compound & symmetry & functional & result \\
\hline
La2RhGa3 & Fmmm, orthorhombic & r²SCAN & spectral extent of optical hyperbolicity 0.00 eV; mean ε2 over 800–2500 nm (interband only, no Drude term) 40 \\
BaAu2 & I41/amd, tetragonal & r²SCAN & (ρλ)_max (worst transport axis) 42.6 ×10⁻¹⁶ Ω m² \\
InAsS3 & Cmc21, orthorhombic & r2SCAN + spin-orbit coupling & spin-splitting energy ΔE (VB) 9 meV; conduction band spin-splitting energy 15 meV; coefficient α of the linear-in-k spin splitting in the conduction band 0.19 eV Å \\
TlNpVBr6 & P-31c, trigonal & r2SCAN+U+rVV10 shifted to the HSE06 gap & long-wavelength refractive index 1.87; ion-clamped dielectric constant 3.49; refractive index at 589 nm 1.91; birefringence in the long-wavelength limit 0.039; 589 nm birefringence 0.045; Abbe number V_d 30 \\
Ba4Cu3Ag & Pmm2 & r²SCAN & plasma frequency ω_p 3.09 eV; rms band velocity at the Fermi level 4.15 ×10⁵ m/s; ρ·λ 23.2 ×10⁻¹⁶ Ω m²; lowest plasma frequency ω_p 2.64 eV; highest plasma frequency ω_p in any direction 3.50 eV; product of bulk resistivity and mean free path (ρ_0λ) along the optimal axis 19.2 ×10⁻¹⁶ Ω m² \\
Mo2Ir5Pd & Amm2, orthorhombic & r²SCAN & electronic DOS at the Fermi energy 0.65 per eV per atom \\
SrMg & Pm-3m, cubic & r²SCAN & wavelength of the dip in R(λ) 700 nm; reflectivity at the bottom of the spectral dip 51 % \\
Ba2AgZn4Ge3 & P-4m2, tetragonal & r²SCAN & elastic constant C11 100 GPa; elastic constant C12 27.6 GPa; elastic constant C13 48.2 GPa; elastic constant C33 84.0 GPa; elastic constant C44 30.5 GPa; elastic constant C66 28.4 GPa \\
NbNiPd & Pmmn, orthorhombic & r²SCAN & mean net atomic charge of Nb from Bader analysis 1.14 e; mean net atomic charge of Ni from Bader analysis -0.48 e; mean net atomic charge of Pd from Bader analysis -0.66 e \\
Na2ZnGeS4 & I-4, tetragonal & r²SCAN & formation energy -0.99 eV atom⁻¹ \\
TaZn & P4/mmm, tetragonal & r²SCAN & electronic DOS at the Fermi energy 0.60 per eV per atom \\
Ba4AsNI2 & P2/m, monoclinic & r2SCAN + spin-orbit coupling & spin-splitting energy ΔE (VB) 0.00 meV; spin-splitting parameter α of the valence band 0.00 eV Å; conduction band spin-splitting energy 0.00 meV; coefficient α of the linear-in-k spin splitting in the conduction band 0.00 eV Å \\